DFT results

[DFT-r2SCAN] Cu2MnCr3S8 (Pmna): compression modulus = 96 GPa
[DFT-r2SCAN] LaInGe2 (P4/mmm): compression modulus = 67 GPa
[r2SCAN+rVV10] C8H15AlN4O8P2 (P-1): compression modulus = 23 GPa
[r2SCAN+rVV10] NaPrTe2 (Fd-3m): compression modulus = 33 GPa